[DFT (PBEsol)] tetragonal V4Ru4Ir5 (space group No. 87): second-order elastic constant C33 = 462.8 GPa, second-order elastic constant C44 = 202.2 GPa, Poisson's ratio (Voigt–Reuss–Hill average) = 0.285, polycrystalline longitudinal sound velocity = 5.934 km s⁻¹, aggregate shear-wave velocity VS = 3.252 km s⁻¹, θD from the mean sound velocity = 453.1 K
[r2SCAN meta-GGA] tetragonal Sr2RhAuC (space group No. 123): second-order elastic constant C33 = 305.2 GPa, second-order elastic constant C44 = 15.06 GPa, Poisson's ratio (Voigt–Reuss–Hill average) = 0.290, polycrystalline longitudinal sound velocity = 4.014 km s⁻¹, aggregate shear-wave velocity VS = 2.183 km s⁻¹, θD from the mean sound velocity = 254.8 K
[DFT (PBEsol)] tetragonal TaMo2C2 (space group No. 127): second-order elastic constant C33 = 495.1 GPa, second-order elastic constant C44 = 127.6 GPa, max. Γ phonon freq. (computed cell) = 525.2 cm⁻¹, Poisson's ratio (Voigt–Reuss–Hill average) = 0.426
[DFT (PBEsol)] trigonal MgSc2SnO6 (space group No. 164): second-order elastic constant C33 = 125.5 GPa, second-order elastic constant C44 = 47.04 GPa, Poisson's ratio (Voigt–Reuss–Hill average) = 0.335, polycrystalline longitudinal sound velocity = 6.444 km s⁻¹, aggregate shear-wave velocity VS = 3.214 km s⁻¹, θD from the mean sound velocity = 465.5 K
[DFT (PBEsol)] tetragonal SrTiNiAs2 (space group No. 119): second-order elastic constant C33 = 86.34 GPa, second-order elastic constant C44 = 28.79 GPa, Poisson's ratio (Voigt–Reuss–Hill average) = 0.306, polycrystalline longitudinal sound velocity = 4.433 km s⁻¹, aggregate shear-wave velocity VS = 2.342 km s⁻¹, θD from the mean sound velocity = 289.4 K
[DFT (PBEsol)] tetragonal V3Fe2 (space group No. 123): second-order elastic constant C33 = 328.4 GPa, second-order elastic constant C44 = 69.82 GPa, maximum site-projected spin moment = 0.916 μ_B, Poisson's ratio (Voigt–Reuss–Hill average) = 0.366, polycrystalline longitudinal sound velocity = 6.540 km s⁻¹, aggregate shear-wave velocity VS = 3.003 km s⁻¹
[DFT (PBEsol)] tetragonal MoPd8 (space group No. 139): second-order elastic constant C33 = 283.9 GPa, second-order elastic constant C44 = 110.5 GPa, Poisson's ratio (Voigt–Reuss–Hill average) = 0.339, polycrystalline longitudinal sound velocity = 5.183 km s⁻¹, aggregate shear-wave velocity VS = 2.558 km s⁻¹, θD from the mean sound velocity = 350.5 K
[r2SCAN meta-GGA] hexagonal La5ZnPb3 (space group No. 193): second-order elastic constant C33 = 57.58 GPa, second-order elastic constant C44 = 21.96 GPa, Poisson's ratio (Voigt–Reuss–Hill average) = 0.312, polycrystalline longitudinal sound velocity = 3.119 km s⁻¹, aggregate shear-wave velocity VS = 1.629 km s⁻¹, θD from the mean sound velocity = 170.2 K
[DFT (PBEsol)] trigonal Hf3W3C4Si2 (space group No. 156): second-order elastic constant C33 = 354.2 GPa, second-order elastic constant C44 = 188.9 GPa, Poisson's ratio (Voigt–Reuss–Hill average) = 0.292
[DFT (PBEsol)] Nb2V3Al (space group P63/mmc): second-order elastic constant C33 = 331.6 GPa, second-order elastic constant C44 = 65.67 GPa, Poisson's ratio (Voigt–Reuss–Hill average) = 0.359, polycrystalline longitudinal sound velocity = 6.160 km s⁻¹, aggregate shear-wave velocity VS = 2.890 km s⁻¹, θD from the mean sound velocity = 394.1 K
[DFT (PBEsol)] tetragonal Nb2Co2Cu (space group No. 127): second-order elastic constant C33 = 273.4 GPa, second-order elastic constant C44 = 88.45 GPa, max. Γ phonon freq. (computed cell) = 318.6 cm⁻¹, Poisson's ratio (Voigt–Reuss–Hill average) = 0.355, polycrystalline longitudinal sound velocity = 5.778 km s⁻¹, aggregate shear-wave velocity VS = 2.737 km s⁻¹
[DFT (PBEsol)] hexagonal Sc3PtGa2Al3 (space group No. 189): second-order elastic constant C33 = 201.1 GPa, second-order elastic constant C44 = 97.99 GPa, Poisson's ratio (Voigt–Reuss–Hill average) = 0.208, polycrystalline longitudinal sound velocity = 6.079 km s⁻¹, aggregate shear-wave velocity VS = 3.693 km s⁻¹, θD from the mean sound velocity = 469.3 K
[DFT (PBEsol)] rhombohedral MgAg4Al2 (space group No. 166): second-order elastic constant C33 = 65.70 GPa, second-order elastic constant C44 = 19.40 GPa, Poisson's ratio (Voigt–Reuss–Hill average) = 0.341, polycrystalline longitudinal sound velocity = 3.987 km s⁻¹, aggregate shear-wave velocity VS = 1.958 km s⁻¹, θD from the mean sound velocity = 253.2 K
[DFT (PBEsol)] tetragonal Ti4IrRh (space group No. 123): second-order elastic constant C33 = 264.2 GPa, second-order elastic constant C44 = 115.3 GPa, Poisson's ratio (Voigt–Reuss–Hill average) = 0.276, polycrystalline longitudinal sound velocity = 5.926 km s⁻¹, aggregate shear-wave velocity VS = 3.295 km s⁻¹, θD from the mean sound velocity = 444.3 K
[DFT (PBEsol)] tetragonal Nb5Mn (space group No. 123): second-order elastic constant C33 = 288.6 GPa, second-order elastic constant C44 = 40.32 GPa, Poisson's ratio (Voigt–Reuss–Hill average) = 0.387, polycrystalline longitudinal sound velocity = 5.429 km s⁻¹, aggregate shear-wave velocity VS = 2.332 km s⁻¹, θD from the mean sound velocity = 309.5 K
[DFT (PBEsol)] Ti4AuN3 (space group P63/mmc): second-order elastic constant C33 = 410.4 GPa, second-order elastic constant C44 = 96.35 GPa, Poisson's ratio (Voigt–Reuss–Hill average) = 0.282